DFT results

| Formula | Symmetry | Method | Remark | ΔE_mix vs. P-3m1 Ba3RuSb2O6 and P-3m1 Sr3RuSb2O6 [meV atom⁻¹] |
|---|---|---|---|---|
| RuSr2BaSb2O6 | #156 | BLYP | doubtful: it includes the strain energy of another functional's geometry | 2.111 |